Calculated properties

BEEF-vdW run on Ti2Pd3In [P-3m1, no. 164], Zn incorporated on the Pd sublattice (next to 1 In, 6 Pd and 7 Ti), 1 in every 18 substituted finished: DOS within ~0.4 eV of E_F = 0.972 states/eV per atom
LAK run on Hf2RuAl3 [R-3m, no. 166], neutral vacant Hf site, 24-site supercell finished: DOS within ~0.4 eV of E_F = 0.621 states/eV per atom
DFT (r2SCAN) run on Ca2PtAl3 [R-3m, no. 166], Mg incorporated on the Ca sublattice, dopant: Mg, 6.25% finished: DOS within ~0.4 eV of E_F = 0.408 states/eV per atom
DFT (r2SCAN) run on Pd2Ag7 [P-62m, no. 189] finished: DOS within ~0.4 eV of E_F = 0.278 states/eV per atom